DFT results

Calculations on the etch step (*O)3Si(OH) + H2O(g) → (*O)2Si(OH)2 + *OH (H2O breaking the Si-O back bond, with a neighbouring group of the surface as the proton's relay) on amorphous SiO₂ with 1.4 × 10¹⁴ free OH groups/cm² (reaction site: Si, initial bonds to O: 1.62, 1.64, 1.64 and 1.66 Å, bond broken: 1.64 Å, cell area: 1.45 nm²) with HSE06-D3(BJ)//r2SCAN+rVV10 with a ωB97M-V cluster correction (remark: not checked against measurements; one patch of a glass that a learned potential made; one site of one small amorphous model; the surface is metastable, as it has a lower form) yield a pre-reaction adsorption energy (negative = favorable) of -1.04 eV.